Task: estimate the rev-vdW-DF2//r2SCAN+rVV10 result for the reaction O-InMe2* + O → O-InMe(CH2)* + OH (hydrogen abstraction by a radical; following O-H* + InMe3 → O-InMe2* + CH4; the grafted In is bonded to one O and one OH of the surface) on (101) surface of α-cristobalite SiO2 with 4.9 Q³ silanols per nm² (cell area 1.63 nm²) (remark: not checked against measurements).
Answer: reaction barrier with respect to the adsorbed initial state 0.14 eV, ΔE‡ relative to separated reactants -0.41 eV, back-reaction barrier from the surface-bound products 0.06 eV and overall barrier for reaction and desorption, taken as the largest uphill energy difference from any earlier to any later state 0.48 eV

Q: What does r2SCAN+rVV10 give for the reaction Si2H6(g) → Si2H5* + H* (dissociative adsorption) at the two atoms of one dimer (bare Si and bare Si) on 2×1-reconstructed clean Si(001) surface at −3.0% biaxial in-plane strain (2.22 nm² supercell) (remark: this method missed its lab check on barriers)?
A: The energy barrier measured from the adsorbed state is 0.18 eV, the apparent activation energy (TS relative to the separated reactants) is -0.45 eV, the reverse barrier is 2.09 eV and the energetic span of the reaction path (largest rise from any state to a later one) is 0.18 eV.